crystal; symmetry; functional; cell volume per atom [Å³ per atom]
Hf5N2; C2/c; r²SCAN; 16.5
L10 TiGa; -; r²SCAN; 15.4
hexagonal C2 Sb1 Zr3; P63/mmc, no. 194; r²SCAN; 16.3
Mg2TeSe; R3m; r²SCAN+rVV10; 29.6